First-principles data

When MgZnTe2 (magnesium zinc telluride) (space group R3m) is calculated with r2SCAN+rVV10, the electron effective mass is 0.15 m_e.
When Na3Sr2WO6 (sodium strontium tungsten oxide) (space group C2/m) is calculated with r2SCAN+U, the electron effective mass is 4.20 m_e.